First-principles data

Si(100)(2×1)-H, one H atop each dimer atom, etch step Cl2(g) → Cl (on a further Si and a further Si) + Cl (on a further Si), with the surface's Si-Si parted (the first reaction of Cl2 near the Si-Si back bond of (*Si)SiCl3; once the site has reacted with 2 HCl), cell area 1.18 nm²
functional: r²SCAN+rVV10
remark: this method missed its lab check on barriers; a lower path may exist; another bond may react more easily
activation barrier (from the adsorbed state): 0.39 eV
transition-state energy (relative to the separated reactants): 0.15 eV
reverse barrier: 0.81 eV
overall barrier (largest rise from any state to a later one): 0.39 eV

a-SiO2 with 4.1 OH/nm², etch step (*O)SiF3 + HF(g) + H2O(g) → *OH + H2O(g) + SiF4(g) (HF breaking the last Si-O back bond, with H2O as the proton's relay; once the site has reacted with 2 HF), Si site, starting bonds (Å): F 1.57, F 1.57, F 1.57, O 1.59, cell 1.45 nm²
functional: RPBE//r²SCAN+rVV10
remark: r2SCAN+rVV10 missed its lab check on barriers; one patch of a glass that a learned potential made; one site of one small amorphous model; the surface is metastable, as it has a lower form
activation barrier (from the adsorbed state): 0.64 eV
transition-state energy (relative to the separated reactants): -0.23 eV
reverse barrier (from an intermediate): -0.07 eV
overall barrier (largest rise from any state to a later one, desorption included): 0.86 eV